Computed values

Ir3 Se2 Te4 (#12)
functional: r2SCAN
cell parameter a: 19.57 Å
unit cell dimension b: 3.941 Å
length of lattice vector c: 5.282 Å
density: 10.16 g/cm^3
average distance from each atom to its closest neighbor: 2.577 Å
conventional unit-cell parameter β: 92.40 degrees

TaSSe, neutral S vacancy in a sheet, 36-atom cell
functional: r2SCAN
thickness excluding van der Waals radii: 3.319 Å
average displacement of first-nearest-neighbor atoms away from the defect site: 0.327 Å
displacement d_max of the most displaced host atom: 1.120 Å

Mg1 Ni2 Zr1 (110) surface (#225), 8.7 Å film
functional: PBEsol
WF: 3.91 eV

rutile VO₂ (#136), Ru_V, 25% Ru
functional: WC
N(E) within ~0.4 eV of EF: 0.575 states/eV per atom
degree of spin polarisation around EF: 41.65 %
total spin moment ms of the cell: 0.995 μ_B
maximum spin magnetic moment on a single atom: 0.586 μ_B

ordered InP₀.₂₅As₀.₇₅ (100) surface (#31), 4.3 Å film
functional: PBEsol+D3
E_vac − E_VBM: 5.24 eV

N2 P1 U2 (10-11) surface (#164), 5.8 Å film
functional: SevenNet-0 (machine-learned potential)
surface energy: 1.72 J m-2

NiO (R-3m), Sc substituting for Ni, 1 in 14
functional: r2SCAN
remark: doubtful: the moment doesn't fit the electron count, so bands are partly filled on this k-mesh
total spin moment ms of the cell: 1.987 μ_B
maximum spin magnetic moment on a single atom: 1.537 μ_B

rhombohedral WS₂, sheet, 1 layer
functional: r²SCAN+D3(BJ)
energy of cleavage: 0.45 J m-2

CeO (Fm-3m), (001) surface, 14.8 Å film
functional: HSE06
remark: doubtful: it includes the strain energy of another functional's geometry
surface energy: 1.13 J m-2

Cd1 Mg1 Pt3 Si1 (#160)
functional: PBEsol
enthalpy of mixing ΔH_mix from the R-3m end members Mg₂Pt₃Si and Cd₂Pt₃Si: -12.69 meV/atom

Bi1 In1 Mg14 (#187)
functional: vdW-DF-cx
N(E) within ~0.4 eV of EF: 0.422 states/eV per atom

Lu1 O8 Ta2 Y1 (#82)
functional: HSE06
cell volume per atom: 12.1 Å^3/atom